## MgY$_2$ScC in #123
DFT-HSE06 results
electronic density of states near the Fermi level (within about 0.4 eV): 0.658 states/eV per atom

## ScHfCu in #107
DFT-PBEsol results
K$_0$: 96 GPa

## Hf$_3$NbAl$_2$ in #164
PET-MAD-S 1.6 (machine-learned potential) results
cell volume per atom: 19 Å³/atom

## Ti$_2$N in #164, neutral vacant Ti site, supercell size: 27 atoms
r2SCAN+rVV10 results
electronic density of states near the Fermi level (within about 0.4 eV): 0.724 states/eV per atom

## Sc$_2$O$_2$ClBr in #25
rVV10 results
E$_f$: -3.1 eV/atom

## Mg$_3$Cd$_3$Zn$_2$O$_8$ in #38, neutral Zn-on-Mg antisite (site 2 of 3), supercell size: 32 atoms
DFT-HSE06 results
calculated largest spacing between adjacent energy levels near the Fermi level: 1.949 eV
calculated E$_{LUMO}$ − E$_{HOMO}$: 1.949 eV

## Pt$_5$Te in #12
DFT-PBEsol results
average distance between Pt and its 12 nearest neighbours: 2.834 Å

## RbPdF$_6$ in #166, (11$\bar{2}$0)-oriented surface, 3.9 Å thick layer
DFT-HSE06 results
calculated band gap: 0.0 eV

## Sc$_3$SnO in #221, C incorporated on the O sublattice, substituted fraction x = 1/8
AM05 results
electronic density of states near the Fermi level (within about 0.4 eV): 0.908 states/eV per atom

## Ga$_3$NPAs in #156, neutral As self-interstitial, supercell size: 36 atoms
optPBE-vdW results
calculated largest spacing between adjacent energy levels near the Fermi level: 0.232 eV
calculated E$_{LUMO}$ − E$_{HOMO}$: 0.000 eV

## MgAg$_2$SiTeS$_3$ in #8
DFT-PBEsol results
conduction-band effective mass: 0.19 mₑ

## W$_3$MoGe$_2$Si$_6$ in #12, Al incorporated on the Ge sublattice, 25% Al-doped
DFT-r2SCAN results
electronic density of states near the Fermi level (within about 0.4 eV): 0.189 states/eV per atom

## TaPd$_5$Al$_4$ in #123, (101)-oriented surface, 11.6 Å thick layer
HSE12s results
work function φ: 4.3 eV

## Ba2ScBiO6 in Fm-3m, neutral O interstitial, 30-atom cell
DSH results
calculated largest spacing between adjacent energy levels near the Fermi level: 4.785 eV
calculated E$_{LUMO}$ − E$_{HOMO}$: 4.785 eV

## Mg$_4$Au$_5$Al in #123
MACE-MPA-0 (machine-learned potential) results
lowest q = 0 optical phonon frequency ν$_{opt}$ (minus sign if imaginary): 32.65 cm-1

## BaCu4As2 in R-3m, S substituting for As, 1 in 8
BEEF-vdW results
remark: doubtful: it includes the strain energy of another functional's geometry
substitution energy E$_{sub}$: -0.3 eV

## Sc$_4$NiPt$_3$Pd$_4$Zn$_2$Cd$_2$ in #42
DFT-PBEsol results
E$_f$: -0.8 eV/atom

## Ga2Ge2O7 in P21/c, (010) surface, 4.9 Å film
DFT-HSE06 results
calculated lowest direct bandgap: 3.836 eV

## RuCo$_3$Cu in #160
DFT-PBEsol results
E$_f$: 0.2 eV/atom

## Ta6Co7 in R-3m
MACE-MPA-0 (machine-learned potential) results
cell volume per atom: 14 Å³/atom

## ordered InTe$_{0.75}$S$_{0.25}$ in #42
DFT-r2SCAN results
E$_f$: -0.4 eV/atom

## Ta$_3$WS$_7$Se in #8, N incorporated on the S sublattice (site 6 of 7), substituted fraction x = 1/21
rVV10 results
substitution energy E$_{sub}$: 1.4 eV

## In$_2$Ga$_2$Se$_3$S in #42
PET-OMat-S (machine-learned potential) results
remark: doubtful: the cell and its end members may not have kept one structure
mixing energy relative to InGaSe$_2$ and InGaS$_2$ in the I4/mcm structure: 2.202 meV/atom

## Pd$_2$PtNiS$_8$ in #12
HSE06+D3 results
D$_{calc}$: 5.263 g/cm^3
nearest-neighbor distance averaged over all atoms: 2.295 Å
cell parameter a: 11.81 Å
unit-cell parameter b: 6.881 Å
unit-cell edge length c: 6.818 Å
β (conventional cell): 124.5 deg

## Sc$_2$WBiO$_8$ in #65, S incorporated on the O sublattice (next to 2 Sc and 1 W), substituted fraction x = 1/16
DFT-HSE06 results
electronic density of states near the Fermi level (within about 0.4 eV): 0.192 states/eV per atom

## Ti3TaIn2 in P4/mmm, (110) surface, 9.3 Å film
DFT-r2SCAN results
nearest-neighbor distance averaged over all atoms: 2.803 Å
film thickness t from the outermost nuclear positions: 7.372 Å
shortest nearest-neighbor distance: 2.670 Å

## VSnS$_4$ in #14, (001)-oriented surface, 9.3 Å thick layer
DFT-r2SCAN results
remark: doubtful
ionization potential: 5.0 eV

## Ir$_2$Ni in #139, (110)-oriented surface, 9.5 Å thick layer
mBEEF results
electronic density of states near the Fermi level (within about 0.2 eV): 1.096 states/eV per atom

## La$_2$Zn$_6$Ge$_3$ in #189, Al incorporated on the Zn sublattice (7-fold site), substituted fraction x = 1/18
PET-MAD-S 1.6 (machine-learned potential) results
substitution energy E$_{sub}$: 0.1 eV

## Cd$_2$Sn$_2$P$_3$Sb in #5
DFT (LDA) results
remark: doubtful: it includes the strain energy of another functional's geometry
E$_f$: 0.0 eV/atom

## Mg$_2$ZnSb$_2$ in #156, Cd incorporated on the Zn sublattice, substituted fraction x = 1/9
DFT-HSE06 results
calculated largest spacing between adjacent energy levels near the Fermi level: 0.216 eV
calculated E$_{LUMO}$ − E$_{HOMO}$: 0.216 eV

## ordered W$_{1.5}$Mo$_{0.5}$Cr in #123, (110)-oriented surface, 6.5 Å thick layer
HSE12+SOC results
calculated band gap: 0.0 eV